DFT results

[LDA] perovskite CaTiO3 with 1 La for Ca and 1 N for O in 8 formula units, lowest arrangement found, stress-free, space group P1, pseudocubic axes a ≤ b ≤ c (remark: the same calculation in r2SCAN+rVV10 missed its lab check; the perovskite cell's tilts and polarity may come from its cation order; functionals disagree on how polar it is; the cell is polar, so this may be a frozen ferroelectric's response): proportion of the ionic dielectric response along a arising from the soft phonon = 0.26
[r²SCAN+rVV10] SrTiO3 with the perovskite structure, biaxially strained (001) film (0%), space group Cc, pc axes labelled so that a ≤ b (remark: this method missed its lab check; functionals disagree on how polar it is; the cell is polar, so this may be a frozen ferroelectric's response; its symmetry isn't settled; r2SCAN+rVV10 missed a lab check of how strain shifts anatase's soft mode; omits the quantum motion that keeps real SrTiO3 non-polar): proportion of the ionic dielectric response along a arising from the soft phonon = 0.19, soft-mode share of the b-axis lattice permittivity = 0.19
[r²SCAN+rVV10] rock-salt-structured MgO with Mg-site Be substitution (1 in 16 f.u.), (001) film, biaxial ε_∥ = +1%, SG Cm, pc axes a ≤ b (remark: this method missed its lab check; r2SCAN+rVV10 missed a lab check of how strain shifts anatase's soft mode): proportion of the ionic dielectric response along a arising from the soft phonon = 0.11, soft-mode share of the b-axis lattice permittivity = 0.11, soft-mode fraction of the ionic dielectric constant along c = 0.19